Computed values

- low-density a-InGaZnO$_{4}$ (ρ = 5.53 g/cm³), O atom (neighbours Ga at 1.85 Å (which has 4 O), Zn at 2.00 Å (4 O), In at 2.06 Å (4 O); 2.88 Å from the defect) at interstitial H (charge -1; as H on metal; nearest metals Zn at 1.7 Å, In at 1.9 Å, Ga at 3.1 Å, Ga at 3.4 Å and Zn at 3.4 Å): HSE06 on r²SCAN geometries (remark: such values missed their lab check; a learned potential made the glass; usually not the lowest form at this charge) ¹⁷O C_Q 4.80 MHz, η (EFG) 0.48